Computed values

[GGA-PBEsol] GaAlO3 (R3c), (11-20) surface, 7.3 Å film: electron affinity = 4.82 eV
[GGA-PBE] ScBiSb₂Te₆, neutral missing tellurium atom (site 3 of 6) in a sheet, 20 atoms per supercell (remark: doubtful): electron affinity = 4.40 eV
[r2SCAN+D3(BJ)] In₂AlP₂As (P3m1, trigonal), (11-20) face, 4.2 Å slab: ionization potential = 5.75 eV
[GGA-PBEsol] Al3NPAs (P3m1): formation energy = -0.48 eV/atom
[GGA-PBEsol] tantalum disilicide (I4/mmm, tetragonal), (0 0 1) face, 4.1 Å slab: density of states at the Fermi level = 0.852 states/eV per atom
[GGA-PBEsol] CoNiGeSi (Pmc2₁, orthorhombic), (0 1 0) face, 17.5 Å slab: mean distance to the nearest neighbour = 2.271 Å, distance between the film's outermost nuclei = 16.15 Å, shortest distance between two atoms = 2.218 Å
[GGA-PBE] NaYAgIn, (110) film, about 8 Å thick, with Cd for the outermost In: mean distance to the nearest neighbour = 3.090 Å, height between the outermost atoms = 5.605 Å, distance from a replaced site to the nearest atom of the rest of the film = 3.165 Å
[GGA-PBEsol] CoCu (P-6m2, hexagonal), (11-20) face, 6.1 Å slab: theoretical band gap = 0.00 eV
[GGA-PBE] bcc Fe (Im-3m), (111) surface, 4.9 Å film: work function = 3.92 eV [measured: work function 4.81 eV (bcc, single crystal, (111) face, photoemission)]
[GGA-PBE] Ag₂HfWS₆ (R3, rhombohedral): lattice constant a = 6.453 Å, lattice constant c = 17.13 Å
[HSE06@PBE] WTeSe (C2/m, monoclinic), freestanding sheet, 1L nanosheet: ionization potential = 4.92 eV
[r²SCAN] YAuSn (P63mc), neutral Y-on-Au antisite, 36-atom cell: mean outward shift of the defect site's first shell of neighbours = -0.043 Å, largest shift of a host atom = 0.200 Å